Calculated properties

a-InGaZnO (In:Ga:Zn = 5:1:6), Zn atom (bonded to 4 O; 3.59 Å from the defect) at interstitial H (charge -1; as H on metal; nearest metals Zn at 1.7 Å, Zn at 1.8 Å, Zn at 2.7 Å, Zn at 3.1 Å and Zn at 3.2 Å)
functional: LAK on r²SCAN geometries
remark: such values missed their lab check; a learned potential made the glass; usually not the lowest form at this charge
C_Q(⁶⁷Zn): 19.1 MHz

one In atom on free-standing pristine monolayer 1T-SnS2
functional: HSE06+rVV10 on r²SCAN+rVV10 geometries
remark: not checked against measurements; may not be converged
penetration barrier through the sheet from the landing site: 3.65 eV
through-sheet diffusion barrier from the deepest site: 3.85 eV

SiO₂/4H-SiC (polar faces), O atom (bonded to 2 Si at 1.60 to 1.62 Å with an angle of 166°; 0.9 Å into the amorphous SiO2 from the interface at the Si face (0001) of 4H-SiC) in a stack
functional: PBEsol ΔSCF on HSE06 geometries
remark: atoms' shifts narrowly missed their lab check; one small model of the interface
ΔBE(O 1s) vs. the amorphous SiO₂ interior mean: -0.61 eV
initial-state O 1s core-level shift with respect to the average line position inside the a-SiO₂: -0.04 eV
O 1s final-state shift vs. the mean BE inside the a-SiO₂ layer: -0.57 eV

model 3 of the SiO₂/Si(001) interface, Si dangling bond (backed by three Si, a model of the Pb1 centre) (charge -1; 0.7 Å into the Si from the interface; nearest its centre are Si at 0.0 Å, Si at 2.3 Å and Si at 2.3 Å) in a stack
functional: PBEsol on HSE06 geometries
remark: atoms' shifts narrowly missed their lab check; one small model of the interface
initial-state shift in the 2p binding energy of one silicon atom caused by the defect centered 0.0 Å away: -1.09 eV
defect-induced ΔE_B(Si 2p) (initial state, averaged over 3 atoms 2.3 Å from the defect center): -0.51 eV
defect-induced chemical shift of the oxygen 1s binding energy (initial state, one atom, lower-valued of 2 environments at 3.2 Å from the defect centre): -0.55 eV
defect-induced initial-state O 1s binding-energy shift for one atom 3.2 Å from the defect center (higher-valued of 2 site types at that distance): -0.42 eV
initial-state shift in the 1s binding energy of one oxygen atom caused by the defect centered 3.3 Å away: -0.41 eV
initial-state shift in the 1s binding energy of one oxygen atom caused by the defect centered 3.4 Å away: -0.51 eV